Relaxed structures from a DFT study of B at the Σ5 (001) twist grain boundary in bcc W

They can include metastable forms and reference structures, such as a clean host or a free molecule. Learned potentials proposed many of the starting structures, and made any amorphous part.

A bicrystal and its third vector (BW164), relaxed in r2SCAN:
165
Lattice="10.0212 0 0.0018 0 10.0212 -0.0009 -1.0112 -1.0004 26.5602" pbc="T T T"
W 3.918 2.63 0.41
W 0.12 4.366 0.429
W 8.922 7.65 0.418
W 5.124 9.383 0.42
W 9.522 1 0.87
W 6.602 2.07 0.866
W 7.436 4.942 0.869
W 4.512 6.008 0.87
W 1.591 7.08 0.865
W 2.424 9.954 0.867
W 7.509 -0.055 2.284
W 1.516 2.053 2.286
W 2.498 4.956 2.283
W 6.528 7.063 2.286
W 4.512 0.998 2.433
W 8.547 3.011 2.364
W 5.49 3.996 2.367
W 9.523 6.009 2.431
W 3.538 8.023 2.361
W 0.48 9.008 2.365
W 2.491 0 3.945
W 9.524 1 3.935
W 6.534 1.996 3.944
W 3.506 3.001 3.892
W 0.508 4.009 3.885
W 7.501 5.011 3.946
W 4.514 6.009 3.932
W 1.523 7.007 3.941
W 8.518 8.011 3.892
W 5.519 9.018 3.886
W 7.521 -0.011 5.495
W 4.513 1 5.534
W 1.502 2.009 5.502
W 8.522 3.005 5.509
W 5.51 4.007 5.509
W 2.51 5 5.492
W 9.522 6.012 5.532
W 6.514 7.019 5.501
W 3.512 8.015 5.505
W 0.501 9.019 5.508
W 2.503 0.005 7.095
W 9.525 1.002 7.091
W 6.516 1.999 7.095
W 3.509 2.999 7.082
W 0.504 4.006 7.073
W 7.515 5.012 7.099
W 4.515 6.01 7.082
W 1.504 7.013 7.085
W 8.519 8.013 7.086
W 5.515 9.017 7.074
W 2.516 5.002 8.648
W 3.5 8.024 8.65
W 7.526 -0.003 8.661
W 4.51 0.991 8.702
W 1.503 2.012 8.692
W 8.512 3.008 8.661
W 5.516 4.001 8.653
W 9.519 6.001 8.697
W 6.516 7.022 8.687
W 0.497 9.02 8.652
W 9.536 1.006 10.243
W 6.5 1.998 10.244
W 0.503 4.006 10.226
W 4.537 6.019 10.21
W 1.477 7.007 10.211
W 5.512 9.018 10.227
W 2.506 0.04 10.271
W 3.508 2.966 10.268
W 7.527 5.053 10.286
W 8.507 7.972 10.283
W 5.511 3.999 11.733
W 0.501 9.025 11.733
W 7.596 0.06 11.763
W 8.438 2.944 11.763
W 2.632 5.096 11.753
W 3.381 7.93 11.754
W 4.661 0.823 11.973
W 1.357 2.178 11.966
W -0.298 5.858 11.97
W 6.316 7.163 11.964
W 2.421 0.24 13.314
W 3.592 2.764 13.313
W 7.513 5.235 13.28
W 8.519 7.79 13.281
B 3.007 6.512 13.471
W -0.47 0.605 13.692
W 6.482 2.403 13.701
W 4.869 5.397 13.986
W 1.144 7.629 13.985
W 6.759 -0.435 14.153
W 9.276 3.437 14.152
W 1.833 4.626 14.16
W 4.181 8.399 14.162
W 4.845 0.644 15.511
W 1.167 2.362 15.51
W -0.134 5.646 15.536
W 6.146 7.381 15.539
W 1.957 -0.559 15.74
W 8.017 1.502 15.729
W 4.056 3.565 15.74
W 6.995 4.417 15.716
W 9.039 8.608 15.717
W 3.006 6.513 15.755
W 6.973 -0.504 17.201
W -0.003 0.518 17.221
W 6.017 2.485 17.223
W 9.057 3.509 17.208
W 1.965 4.508 17.206
W 5.028 5.513 17.249
W 8.018 6.514 17.239
W 0.987 7.511 17.248
W 4.044 8.518 17.215
W 3.008 1.504 17.254
W 2.008 -0.507 18.826
W 5.003 0.497 18.792
W 8.017 1.504 18.821
W 1.008 2.507 18.791
W 4.01 3.512 18.824
W 7.025 4.501 18.821
W -0.01 5.512 18.791
W 3.006 6.514 18.819
W 6.02 7.513 18.794
W 9.014 8.524 18.819
W 7.007 -0.497 20.372
W 0 0.499 20.37
W 3.003 1.505 20.403
W 6.016 2.501 20.371
W 9.028 3.506 20.394
W 1.998 4.516 20.369
W 5.014 5.508 20.381
W 8.013 6.516 20.397
W 1.002 7.514 20.381
W 4.017 8.514 20.392
W 2.036 -0.496 21.974
W 4.983 0.496 21.964
W 8.017 1.515 21.969
W 1.001 2.504 21.959
W 4.009 3.496 21.97
W 7.048 4.514 21.973
W -0.028 5.507 21.963
W 3.007 6.526 21.968
W 6.012 7.516 21.96
W 9.019 8.507 21.969
W 7.046 -0.449 23.485
W -0.031 0.451 23.48
W 6.013 2.503 23.472
W 2.035 4.56 23.48
W 4.979 5.459 23.486
W 1.002 7.513 23.478
W 2.899 1.614 23.642
W -0.894 3.396 23.638
W 7.91 6.623 23.64
W 4.113 8.407 23.634
W 2.154 -0.54 25.01
W 4.86 0.541 25.004
W 7.167 4.467 25.013
W -0.153 5.552 25.005
W 7.72 1.459 25.304
W 4.308 3.554 25.305
W 2.72 6.463 25.295
W -0.711 8.568 25.295
W 0.439 1.278 25.936
W 1.572 3.731 25.928
W 5.451 6.289 25.938
W 6.583 8.741 25.932

A bicrystal and its third vector (W164), relaxed in r2SCAN:
164
Lattice="10.0212 0 -0.0001 0 10.0212 0.0021 -1.0161 -0.9924 26.5249" pbc="T T T"
W 3.924 2.611 0.397
W 0.11 4.384 0.421
W 8.935 7.621 0.397
W 5.12 9.395 0.423
W 9.522 1.004 0.874
W 6.599 2.077 0.868
W 7.435 4.945 0.87
W 4.512 6.014 0.876
W 1.588 7.087 0.868
W 2.424 9.956 0.872
W 7.507 -0.051 2.285
W 1.516 2.057 2.288
W 2.497 4.96 2.285
W 6.527 7.068 2.29
W 4.51 1.003 2.437
W 8.546 3.016 2.366
W 5.486 4.002 2.367
W 9.521 6.013 2.437
W 3.536 8.027 2.368
W 0.475 9.012 2.368
W 2.487 0.004 3.948
W 9.523 1.006 3.937
W 6.532 2.001 3.946
W 3.505 3.006 3.895
W 0.507 4.013 3.885
W 7.497 5.015 3.948
W 4.512 6.017 3.939
W 1.522 7.011 3.946
W 8.516 8.017 3.895
W 5.518 9.023 3.887
W 7.52 -0.005 5.494
W 4.508 1.005 5.536
W 1.502 2.014 5.507
W 8.52 3.009 5.507
W 5.509 4.012 5.511
W 2.51 5.006 5.494
W 9.519 6.016 5.536
W 6.512 7.024 5.509
W 3.509 8.019 5.509
W 0.498 9.023 5.511
W 2.501 0.01 7.103
W 9.523 1.004 7.086
W 6.512 2.007 7.09
W 3.509 3.002 7.09
W 0.502 4.011 7.06
W 7.511 5.021 7.103
W 4.512 6.014 7.088
W 1.501 7.018 7.09
W 8.519 8.013 7.09
W 5.513 9.021 7.062
W 7.535 0.001 8.649
W 2.524 5.012 8.649
W 4.503 1.003 8.712
W 1.505 2.01 8.701
W 8.499 3.015 8.651
W 5.509 4.01 8.66
W 9.514 6.014 8.712
W 6.516 7.02 8.704
W 3.489 8.026 8.653
W 0.498 9.02 8.662
W 9.546 1.014 10.229
W 6.485 2 10.231
W 0.5 4.013 10.159
W 4.535 6.025 10.231
W 1.475 7.01 10.231
W 5.511 9.024 10.161
W 2.514 0.056 10.312
W 3.494 2.959 10.309
W 7.525 5.066 10.312
W 8.505 7.97 10.309
W 7.597 0.071 11.727
W 8.433 2.939 11.729
W 5.509 4.012 11.723
W 2.586 5.081 11.727
W 3.422 7.95 11.731
W 0.499 9.023 11.725
W 4.901 0.632 12.176
W 1.086 2.405 12.2
W -0.11 5.642 12.176
W 6.097 7.416 12.202
W 2.429 0.284 13.218
W 3.569 2.734 13.217
W 7.439 5.295 13.218
W 8.58 7.745 13.217
W -0.301 0.464 13.852
W 6.298 2.557 13.862
W 4.71 5.475 13.854
W 1.287 7.568 13.862
W 6.861 -0.455 14.147
W 1.851 4.556 14.147
W 9.159 3.476 14.151
W 4.149 8.487 14.153
W 4.901 0.618 15.524
W 1.099 2.407 15.524
W -0.109 5.629 15.524
W 6.11 7.417 15.526
W 1.967 -0.542 15.671
W 8.01 1.512 15.683
W 4.034 3.568 15.671
W 6.978 4.469 15.671
W 3 6.523 15.685
W 9.045 8.579 15.671
W 6.976 -0.496 17.185
W -0.005 0.522 17.188
W 3.001 1.514 17.194
W 6.006 2.503 17.19
W 9.041 3.522 17.193
W 1.965 4.515 17.185
W 5.005 5.532 17.19
W 8.012 6.524 17.194
W 0.996 7.514 17.19
W 4.03 8.533 17.195
W 2.003 -0.495 18.783
W 4.997 0.512 18.762
W 8.009 1.514 18.783
W 0.998 2.513 18.763
W 4.001 3.52 18.782
W 7.014 4.516 18.783
W -0.014 5.523 18.762
W 2.998 6.525 18.785
W 6.009 7.523 18.765
W 9.011 8.531 18.782
W 7.002 -0.486 20.338
W -0.006 0.509 20.34
W 6.007 2.515 20.339
W 1.991 4.524 20.338
W 5.004 5.519 20.342
W 0.996 7.526 20.341
W 2.996 1.516 20.358
W 9.019 3.517 20.36
W 8.007 6.527 20.358
W 4.008 8.527 20.362
W 2.029 -0.485 21.936
W 4.975 0.507 21.929
W 8.009 1.526 21.932
W 0.993 2.515 21.927
W 4 3.507 21.934
W 7.039 4.525 21.936
W -0.036 5.518 21.929
W 2.999 6.537 21.934
W 6.003 7.526 21.929
W 9.01 8.518 21.934
W 6.005 2.517 23.439
W 0.994 7.527 23.441
W 7.038 -0.44 23.451
W -0.04 0.461 23.451
W 2.027 4.571 23.451
W 4.971 5.471 23.453
W 2.895 1.622 23.597
W 9.114 3.411 23.598
W 7.905 6.633 23.597
W 4.104 8.421 23.6
W 2.144 -0.527 24.975
W 4.856 0.553 24.971
W 7.154 4.484 24.975
W -0.155 5.563 24.971
W 7.718 1.472 25.26
W 4.295 3.565 25.27
W 2.707 6.483 25.262
W -0.715 8.576 25.27
W 0.425 1.295 25.904
W 1.566 3.745 25.904
W 5.436 6.306 25.906
W 6.576 8.755 25.906

A bicrystal and its third vector (BW82), relaxed in r2SCAN:
83
Lattice="5.0106 -5.0106 0.0015 5.0106 5.0106 0.0002 -1.0114 -1.0012 26.596" pbc="T T T"
W 5.121 -0.632 0.427
W 3.914 2.632 0.423
W 4.513 -4.011 0.878
W 2.426 -0.067 0.877
W 6.602 2.07 0.874
W 6.528 -2.958 2.295
W 7.509 -0.054 2.291
W 3.538 -1.999 2.371
W 4.513 1 2.443
W 5.49 3.998 2.374
W 4.514 -4.01 3.941
W 5.52 -1.002 3.894
W 3.507 3.002 3.9
W 2.491 0.001 3.953
W 6.534 1.997 3.952
W 6.514 -3.002 5.512
W 3.512 -2.006 5.517
W 7.521 -0.011 5.504
W 4.512 1.001 5.542
W 5.511 4.008 5.517
W 4.515 -4.009 7.094
W 5.515 -1.003 7.08
W 2.503 0.005 7.107
W 6.516 2.001 7.098
W 3.51 2.999 7.093
W 6.517 -2.998 8.703
W 3.5 -1.999 8.665
W 0.501 -1.005 8.66
W 7.527 -0.006 8.665
W 4.507 0.99 8.711
W 4.533 -4.001 10.223
W 5.513 -1.004 10.228
W 6.491 1.995 10.225
W 2.512 0.043 10.295
W 3.501 2.961 10.294
W 0.501 -1.005 11.746
W 3.394 -2.097 11.772
W 7.631 0.093 11.773
W 6.318 -2.838 11.992
W 4.713 0.826 11.999
W 2.486 0.239 13.297
W 3.527 2.761 13.298
B 3.009 -3.51 13.493
W 4.851 -4.589 13.978
W 6.175 2.578 13.976
W 4.204 -1.625 14.183
W 6.824 -0.386 14.183
W 6.154 -2.626 15.57
W 4.871 0.62 15.569
W 3.007 -3.509 15.785
W 1.987 -0.571 15.766
W 4.029 3.574 15.766
W 6.978 -0.499 17.247
W 5.021 -4.506 17.275
W 4.045 -1.508 17.255
W 3.009 1.503 17.288
W 6.006 2.497 17.275
W 6.021 -2.507 18.837
W 5.002 0.497 18.836
W 3.006 -3.509 18.861
W 2.013 -0.51 18.865
W 4.008 3.511 18.863
W 5.013 -4.514 20.419
W 1.004 -2.51 20.417
W 4.018 -1.507 20.435
W 7.009 -0.497 20.414
W 3.003 1.504 20.442
W 3.007 -3.497 22.012
W 6.013 -2.507 22.006
W 2.036 -0.498 22.017
W 4.983 0.495 22.009
W 4.008 3.496 22.013
W 4.978 -4.564 23.529
W 1.002 -2.508 23.516
W 7.046 -0.45 23.528
W 4.114 -1.616 23.679
W 2.9 1.611 23.683
W 2.155 -0.541 25.055
W 4.859 0.538 25.05
W 2.71 -3.554 25.346
W 4.309 3.551 25.348
W 5.448 -3.733 25.982
W 6.583 -1.282 25.977

A bicrystal and its third vector (W82), relaxed in r2SCAN:
82
Lattice="5.0106 -5.0106 -0.0001 5.0106 5.0106 -0.0002 -1.0167 -0.9982 26.528" pbc="T T T"
W 5.116 -0.623 0.414
W 3.924 2.611 0.396
W 4.511 -4.01 0.873
W 2.425 -0.066 0.871
W 6.598 2.071 0.87
W 6.527 -2.957 2.288
W 7.506 -0.053 2.286
W 3.536 -1.997 2.365
W 4.51 1.001 2.438
W 5.486 3.999 2.368
W 4.511 -4.007 3.937
W 5.518 -1.001 3.886
W 2.486 0.002 3.948
W 6.532 1.998 3.947
W 3.505 3.004 3.895
W 6.512 -3 5.507
W 3.509 -2.005 5.507
W 7.52 -0.008 5.495
W 4.508 1.003 5.537
W 5.509 4.01 5.511
W 4.512 -4.01 7.087
W 5.513 -1.003 7.061
W 2.5 0.007 7.103
W 6.512 2.005 7.091
W 3.508 3 7.091
W 7.534 -0.002 8.65
W 6.515 -3.004 8.703
W 3.488 -1.998 8.651
W 0.499 -1.004 8.661
W 4.503 1 8.712
W 4.534 -3.999 10.23
W 5.511 -1.001 10.16
W 6.485 1.997 10.233
W 2.514 0.053 10.312
W 3.494 2.957 10.31
W 3.422 -2.071 11.728
W 0.499 -1.001 11.725
W 7.596 0.066 11.727
W 6.096 -2.611 12.202
W 4.905 0.622 12.184
W 2.43 0.278 13.221
W 3.569 2.727 13.216
W 4.707 -4.555 13.854
W 6.3 2.549 13.859
W 6.861 -0.464 14.148
W 4.149 -1.542 14.153
W 6.109 -2.612 15.526
W 4.9 0.61 15.526
W 2.999 -3.507 15.685
W 1.965 -0.551 15.672
W 4.033 3.56 15.672
W 5.004 -4.498 17.19
W 4.029 -1.497 17.194
W 6.975 -0.504 17.187
W 3 1.505 17.196
W 6.005 2.495 17.192
W 2.997 -3.505 18.785
W 6.008 -2.506 18.766
W 2.002 -0.504 18.785
W 4.996 0.504 18.764
W 4 3.512 18.783
W 5.004 -4.511 20.343
W 0.995 -2.504 20.341
W 7.001 -0.495 20.341
W 4.007 -1.503 20.362
W 2.995 1.508 20.36
W 2.998 -3.494 21.934
W 6.003 -2.504 21.93
W 2.028 -0.494 21.939
W 4.974 0.498 21.932
W 3.999 3.499 21.936
W 0.994 -2.502 23.44
W 4.97 -4.558 23.454
W 7.038 -0.448 23.454
W 4.103 -1.609 23.6
W 2.895 1.613 23.6
W 2.142 -0.535 24.978
W 4.855 0.544 24.973
W 2.704 -3.548 25.267
W 4.296 3.556 25.272
W 5.434 -3.725 25.91
W 6.573 -1.277 25.905
